Calculated properties

Q: What does SevenNet-0+D3(BJ) (machine-learned potential) give for Ga$_{2}$BP$_{3}$ (space group Pm, #6)?
A: The shear modulus (Hill average) is 33.36 GPa, the Young's modulus (Hill average) is 89.24 GPa, the Poisson's ratio (Hill average) is 0.338, the Vickers hardness (empirical estimate) is 5.037 GPa, the longitudinal speed of sound in a polycrystal is 5.820 km/s and the transverse speed of sound in a polycrystal is 2.882 km/s.

Q: What does MACE-MPA-0 (machine-learned potential) give for GaSc$_{2}$AlO$_{6}$ (space group R3, #146)?
A: The shear modulus (Hill average) is 87.38 GPa, the Young's modulus (Hill average) is 224.7 GPa, the elastic constant C11 is 336.1 GPa, the elastic constant C12 is 156.0 GPa, the elastic constant C13 is 97.03 GPa and the elastic constant C33 is 240.9 GPa.

Task: estimate the GGA-PBE result for chalcopyrite CdSiAs$_{2}$ (space group I$\bar{4}$2d, #122).
Answer: shear modulus (Hill average) 30.97 GPa, Young's modulus (Hill average) 79.07 GPa, elastic constant C11 91.76 GPa, elastic constant C12 42.66 GPa, elastic constant C13 46.14 GPa and elastic constant C33 77.92 GPa

Task: estimate the PET-MAD-S 1.6+D3(BJ) (machine-learned potential) result for Cu2WS2Se2 (space group Cmm2).
Answer: shear modulus (Hill average) 15.87 GPa, Young's modulus (Hill average) 39.74 GPa and Poisson's ratio (Hill average) 0.252